Within MACE-MPA-0 (machine-learned potential), Ti4CO (P2/m) is found to have a frequency of the lowest Γ-point optical mode (negative values denote imaginary frequencies) of 167.2 cm⁻¹.

Within DFT (PBEsol), Ta₂GaC MAX phase (ε_[11̄00] = +2.4%, uniaxial) is found to have a frequency of the lowest Γ-point optical mode (negative values denote imaginary frequencies) of 63.40 cm⁻¹.

1T-TaSe₂ was studied in rev-vdW-DF2, where its frequency of the lowest Γ-point optical mode (negative values denote imaginary frequencies) equals 150.1 cm⁻¹.

MgSc3O (Pm-3m) was studied in DFT (PBEsol), where its frequency of the lowest Γ-point optical mode (negative values denote imaginary frequencies) equals 200.7 cm⁻¹.

Within DFT (PBEsol), tetragonal LaMo₅ (P4/mmm) is found to have a frequency of the lowest Γ-point optical mode (negative values denote imaginary frequencies) of 63.82 cm⁻¹.

rhombohedral Ta₂V₃Mn (R3̄m) (lattice fixed to that of Zr₂V₃Mn) was studied in r2SCAN meta-GGA, where its frequency of the lowest Γ-point optical mode (negative values denote imaginary frequencies) equals 127.7 cm⁻¹.

Within HSE06+D3, monoclinic ordered AlSCl₀.₅Br₀.₅ (Cm) ((010)-plane biaxial strain: +2.4%, cell clamped out of plane) is found to have a frequency of the lowest Γ-point optical mode (negative values denote imaginary frequencies) of 49.22 cm⁻¹.

orthorhombic RbKCsTiOF₅ (Imm2) was studied in DFT (PBEsol), where its frequency of the lowest Γ-point optical mode (negative values denote imaginary frequencies) equals -64.01 cm⁻¹, its one-third of the trace of the high-frequency dielectric tensor equals 2.259 and its direction-averaged n(0) equals 1.503.

Within r2SCAN meta-GGA, LaCoNiP2 (I-4m2) (+1% biaxial strain in the (001) plane) is found to have a frequency of the lowest Γ-point optical mode (negative values denote imaginary frequencies) of 115.0 cm⁻¹.

Within DFT-LDA, rhombohedral AgGaSe₂ (R3̄m) (lattice fixed to that of AgInSe₂) is found to have a frequency of the lowest Γ-point optical mode (negative values denote imaginary frequencies) of 18.25 cm⁻¹.

Within r²SCAN+D4, tetragonal Au₂AlBSe₄ (I4̄) is found to have a frequency of the lowest Γ-point optical mode (negative values denote imaginary frequencies) of -28.97 cm⁻¹.

Within HSE06 hybrid DFT, hexagonal ZrN (P6̄2m) ((0001)-plane biaxial strain: +2.4%, cell clamped out of plane) is found to have a frequency of the lowest Γ-point optical mode (negative values denote imaginary frequencies) of 107.8 cm⁻¹.